Computed values

reaction Mo(CH2CHCH2)Cp(CO)* → Mo(CH2CHCH2)(Cp)* + CO* on Mo(321) by harmonic transition-state theory on r2SCAN+rVV10//rev-vdW-DF2 (remark: the same calculation in rev-vdW-DF2 missed its lab check on barriers; the barrier may be too low, as DFT didn't follow the whole path) -> log10 of the forward rate constant in s⁻¹ at 200 °C 4.2, log10 of the forward rate constant in s⁻¹ at 300 °C 5.8, log10 of the forward rate constant in s⁻¹ at 400 °C 6.9, log10(k_rev/s⁻¹) at 300 °C, per site at unit coverages 5.5